1. zinc-blende AlAs (F$\bar{4}$3m), complex of an As vacancy and an Al vacancy ($\mathrm{V_{As}}$–$\mathrm{V_{Al}}$), energetically preferred configuration in each charge state: HSE06 (remark: not checked against measurements) Fermi level above E$_V$ at which the stable charge state changes between +1 and 0, for a hydrostatic volume change of -1.5% 0.542 eV, Fermi level above E$_V$ at which the stable charge state changes between +1 and 0, for a hydrostatic volume change of +1.5% 0.591 eV, charge transition level ε(+1/0) relative to the VBM at +2% biaxial strain in the (001) plane, most favorable defect orientation 0.529 eV, Fermi level above E$_V$ at which the stable charge state changes between +1 and 0, for the lowest-energy defect orientation at -1% strain under uniaxial stress along [110] 0.505 eV, Fermi level above E$_V$ at which the stable charge state changes between +1 and 0, for the lowest-energy defect orientation at +1% strain under uniaxial stress along [110] 0.565 eV
2. zinc-blende Si$_{0.5}$Ge$_{0.5}$, complex of a Si vacancy and a Ge vacancy ($\mathrm{V_{Si}}$–$\mathrm{V_{Ge}}$), ordered alloy, ground-state structure in each charge state: HSE06 (remark: the spin is unsure; not checked against measurements) Fermi level above E$_V$ at which the stable charge state changes between -1 and -2, for a hydrostatic volume change of -1.5% 0.708 eV, Fermi level above E$_V$ at which the stable charge state changes between -1 and -2, for a hydrostatic volume change of +1.5% 0.584 eV, charge transition level ε(-1/-2) relative to the VBM at +2% biaxial strain in the (001) plane, most favorable defect orientation 0.572 eV, Fermi level above E$_V$ at which the stable charge state changes between -1 and -2, for the lowest-energy defect orientation at +1% strain under uniaxial stress along [110] 0.647 eV